Simulation summary

compound & symmetry & system & theory & remark & result \\
\hline
Sr$_{2}$RuAlO$_{6}$ & Fm$\bar{3}$m, #225 & - & BEEF-vdW & not the ground state & atomic volume 11.9 Å³ per atom \\
InPd$_{2}$SnBi & C2/m, #12 & - & DFT (r2SCAN) & - & E$_{f}$ -0.35 eV atom⁻¹ \\
LiS$_{8}$ & Cm, #8 & - & DFT (PBEsol) & - & E$_{f}$ -0.14 eV atom⁻¹ \\
Pb3SnSeSTe2 & Pm & Pm order with 40% unlike pairs & SevenNet-0 (machine-learned potential) & - & E$_{f}$ -0.45 eV atom⁻¹ \\